According to rev-vdW-DF2, an ordered monolayer of the carboxylic acid C7H6O2 (R-COOH → RCOO* + ½ H2, R = phenyl) on clean W(110) (remark: not checked against measurements; a small difference, which magnifies errors; at one density or more, a carboxylate has bent over, and binds through its carbon too) has a reaction energy per added molecule (on going from 3.54 to 4.04 per nm², negative if favourable) of -1.9 eV.
At the r2SCAN+rVV10 on rev-vdW-DF2 geometries level, an ordered monolayer of the aminosilane C16H37NSi (O-H* + R-SiMe2(NMe2) → O-SiMe2R* + HNMe2, R = dodecyl) on α-SiO₂(0001) (quartz) bearing 9.7 geminal Si-OH groups per nm² (remark: not checked against measurements; a small difference, which magnifies errors) shows a reaction energy per added molecule (on going from 1.95 to 2.44 per nm², negative if favourable) of -1.1 eV and a reaction energy per added molecule (on going from 2.44 to 3.25 per nm², negative if favourable) of -0.4 eV.
At the optB88-vdW on rev-vdW-DF2 geometries level, an ordered monolayer of the phosphonic acid C11H26NO3P (R-PO(OH)2 → RPO3H* + ½ H2, R = 11-aminoundecyl) on clean Cu(111) (remark: not checked against measurements; a small difference, which magnifies errors) shows a reaction energy per added molecule (on going from 3.64 to 4.55 per nm², negative if favourable) of -3.0 eV and a reaction energy per added molecule (on going from 4.55 to 5.21 per nm², negative if favourable) of -2.8 eV.
At the r2SCAN+rVV10 on rev-vdW-DF2 geometries level, an ordered monolayer of the carboxylic acid C3H6O2 (R-COOH → RCOO* + H*, R = ethyl, H* on a surface anion) on bare (001) surface of the monoclinic polymorph of HfO₂ (remark: not checked against measurements; a small difference, which magnifies errors; at one density or more, includes a rearrangement of the surface) shows a reaction energy per added molecule (on going from 2.53 to 3.79 per nm², negative if favourable) of -2.1 eV.